First-principles data

crystal, symmetry, functional, excess of the least direct gap over the band gap by DD-r2SCANH [eV]
CsIO3, R3m, DD-r2SCANH with spin-orbit coupling, 0.00
RbAuF4 (rubidium tetrafluoroaurate(III)), No. 12, DD-r2SCANH with spin-orbit coupling, 0.10
Ag3SBr, Pm-3m, DD-r2SCANH with spin-orbit coupling, 0.79
NaLu2AuO4, No. 164, DD-r2SCANH with spin-orbit coupling, 0.00
Au3AsSe3, No. 161, DD-r2SCANH with spin-orbit coupling, 0.26
Ba3Y2O6, No. 139, DD-r2SCANH with spin-orbit coupling, 0.00
ZnP2O6 (zinc metaphosphate), No. 5, DD-r2SCANH with spin-orbit coupling, 0.25
Zn2PN3, Cmc21, DD-r2SCANH with spin-orbit coupling, 0.80